Computed values

HSE06 (partly with r2SCAN force constants) + T-matrix and Boltzmann transport predicts that B on Ga's site in β-Ga2O3 (C2/m) (tetrahedral Ga site, neutral, B relaxed off the site, 1e20 defects/cm³) (remark: the same calculation in r2SCAN missed its lab check) has an average phonon-defect scattering rate at 1.5 THz due to the mass difference only of 0.26 ns⁻¹, an average phonon-defect scattering rate at 2 THz due to the mass difference only of 0.90 ns⁻¹, an average phonon-defect scattering rate at 3 THz due to the mass difference only of 3.6 ns⁻¹, an average phonon-defect scattering rate at 4 THz due to the mass difference only of 14 ns⁻¹ and an average phonon-defect scattering rate at 6 THz due to the mass difference only of 49 ns⁻¹.

B3LYP-D4/C-PCM with no outer waters predicts that [Ti(C5H8NO2)(OH)3(H2O)] in water (distorted octahedral, singlet, ligand bound by 1 amine N and 1 carboxyl O; ligand, in any protonation state: L-prolinate) has an internuclear distance between the most positively charged H and the O bonded to it of 0.971 Å, a ZPE of 517.8 kJ mol⁻¹ and a Ti coordination number of 6.

LAK on r2SCAN geometries predicts that an O atom (bonded to 2 In and 2 Zn; 3.43 Å from the defect) at interstitial H (charge -1; as a hydroxyl; nearest metals Zn at 2.7 Å, In at 2.8 Å, In at 2.8 Å, In at 2.8 Å and Zn at 2.9 Å) in a-InGaZnO (In:Ga:Zn = 5:1:3) (remark: such values missed their lab check; a learned potential made the glass; it may ionize in a larger cell; metals trap two of the electrons, and in HSE06 such forms are almost never as stable as charge +1; includes a lasting rearrangement of the glass; the sign means little, as η is near 1) has a ¹⁷O QCC (C_Q) of -1.97 MHz.

r2SCAN on HSE06 geometries predicts that an O vacancy defect paired with an O vacancy defect in monoclinic zirconium(IV) oxide (charge -1, spin 1/2, on the O site with 4 Zr at a mean 2.21 Å and the O site with 4 Zr at a mean 2.21 Å, about Ci symmetry, nucleus: Zr with 7 O at 2.03 to 2.29 Å, 3.93 Å from the atom with the most spin, mean of 2 alike) (remark: hardly checked against measurements for such a metal; the orbital term is left out, and may be large; the isotropic part lacks core polarization; in a test radical the isotropic part was over 25% off the all-electron value) has a ⁹¹Zr anisotropic hyperfine coupling constant b (A∥ = a + 2b) of -0.17 MHz.

harmonic transition-state theory on optB88-vdW//rev-vdW-DF2 gives MoO(HCl)NCl3* dissociation to MoONCl3* + HCl* on β-Mo2N(001) (Mo/N termination) (remark: the same calculation in rev-vdW-DF2 missed its lab check on barriers; a lower minimum than the products' lies just after the saddle; only an estimate, as no saddle converged) a common logarithm of the rate constant of the back reaction in s⁻¹ per site, at 300 °C and unit coverages of 9.2.

transition-state theory on rev-vdW-DF2//r2SCAN+rVV10 gives the reaction MeSH → SMe* + H* (by S-H scission, on the surface's metal atoms; MeSH = methanethiol) on bare TiN(100) slab (1.16 nm² surface unit cell, gas-phase pressure of 10 Pa) (remark: this method missed its lab check on sticking probabilities; a structure isn't fully relaxed; assumes that the H is carried off) a log10 of the net rate per site in s⁻¹ at 150 °C, for this reaction in the absence of competing ones of 2.3, a log10 of the net rate per site in s⁻¹ at 250 °C, for this reaction in the absence of competing ones of 1.9, a log10 of the net rate per site in s⁻¹ at 350 °C, for this reaction in the absence of competing ones of 1.8 and a log10 of the net rate per site in s⁻¹ at 450 °C, for this reaction in the absence of competing ones of 1.6.

r2SCAN predicts that polar orthorhombic (Pca21) Hf0.5Zr0.5O2 with Gd on 3.12% of the cation sites and Ta on 3.12% of the cation sites (stress-free, one quasi-random Hf15Zr15GdTaO64 cell, uniform polarization reversal with the polar and spacer layers swapping roles) (remark: the same calculation in r2SCAN+rVV10 missed its lab check; another path to the same state is lower; real films switch at far lower fields) has a homogeneous-switching coercive field from the path's steepest slope, forward of 11.5 MV/cm and an intrinsic coercive field from the maximum slope of the switching path, backward of 12.3 MV/cm.

scalar-relativistic PBE0 gives an isolated neutral Ca–I atom pair (lowest state found, referenced to the free atoms) (remark: not checked against measurements) an interaction energy at a separation of 0.25 Å of 10834.3 eV, an interaction energy at a separation of 0.3 Å of 7050.8 eV, an interaction energy at a separation of 0.35 Å of 4757.8 eV, an interaction energy at a separation of 0.4 Å of 3346.2 eV, an interaction energy at a separation of 0.45 Å of 2438.8 eV and an interaction energy at a separation of 0.5 Å of 1827.9 eV.

r2SCAN predicts that substitutional C on the O site paired with substitutional Si on the Hf site in monoclinic hafnium(IV) oxide (P2_1/c) (charge +2, at a 3-fold site of O, C1 symmetry, atom: the defect's Si, with 4 O and 1 C as neighbours) has an on-site IFC along the stiffest principal axis (rest of the lattice fixed) of 38.3 eV/Å², a self-force constant along the middle principal axis with the rest of the lattice frozen of 29.0 eV/Å² and a minimum principal value of the onsite force-constant tensor Φii (all other atoms clamped) of 18.7 eV/Å².

a collision-limit estimate on CCSD(T)//PBE0-D3(BJ) gives the gas-phase reaction [GaH2(NEt2)]2 → 2 GaH2(NEt2) (remark: not checked against measurements) a log10 of the upper-bound first-order rate constant (s⁻¹) in the high-pressure limit at 200 °C of -1.0, a log10 of the upper-bound first-order rate constant (s⁻¹) in the high-pressure limit at 300 °C of 2.7 and a log10 of the upper-bound first-order rate constant (s⁻¹) in the high-pressure limit at 400 °C of 5.4.

PBEsol + transition-state theory with r2SCAN vibrations gives Si_Ir–V_Ir defect complex in IrSi (iridium monosilicide) (Pnma) (remark: the same calculation in r2SCAN missed its lab check on diffusion in compounds; the perfect crystal would probably distort at 0 K; a lower path may exist; the crystal distorts easily, so it may depend on the cell) a log₁₀ of the defect's own diffusivity parallel to a (cm²/s, not multiplied by defect concentration) at 300 °C of -29.5.

LC-ωPBE-D3(BJ)/SMD//B3LYP-D4 gives Si nitride Si-N bond cleavage by F⁻ (Si(OH)2F-NHSiH3 cluster, water as solvent) (plus 3 explicit H2O, etchant conc. 1 M, proceeding associatively) (remark: this method missed its lab check; ωB97M-V's Si-N barriers are far below those from measured etch rates) a Gibbs free energy barrier at 25 °C (largest rise from the reactants or any preceding minimum) of 61.0 kJ mol⁻¹ and a per-bond log10 TST rate (rate in s⁻¹) for 1 M etchant at T = 25 °C of 2.1.

r2SCAN predicts that dual cation-doped m-Hf0.5Zr0.5O2 (P21/c) with Y on 6.25% and Sc on 6.25% of cation sites and charge-compensating vacancies on 3.12% of O sites (unstressed, disorder represented by a single Hf14Zr14Y2Sc2O62 quasirandom cell) has an average clamped static dielectric constant of 18.3, a lowest principal static κ at fixed strain of 15.6, an intermediate principal component of the static permittivity tensor (clamped) of 18.8 and a largest principal low-frequency dielectric constant, clamped (fixed strain) of 20.4.

r2SCAN+rVV10 predicts that an O atom (bonded to C) of gaseous acetic acid (AcOH) (isolated molecule) has a bond length d(O-C) of 1.20 Å.

PBEsol gives MgZn2-type ScOs2 (cell and coordinates from the r²SCAN meta-GGA) a ρλ along the a axis at constant λ of 16.8 ×10⁻¹⁶ Ω m², a ρ₀λ product along c (constant mean free path approximation) of 5.98 ×10⁻¹⁶ Ω m² and a ρλ product (constant mean free path, from the direction-averaged conductivity) of 10.5 ×10⁻¹⁶ Ω m².

rev-vdW-DF2 gives c-C(CC)CHCHC(CO)CHCH/Ru(10-11) a shortest adsorbate-to-substrate C–Ru bond distance of 2.03 Å, a shortest adsorbate-to-substrate O–Ru bond distance of 2.13 Å, a longest C-C bond length in the adsorbate of 1.47 Å and an internal C-O bond length of the adsorbate of 1.36 Å.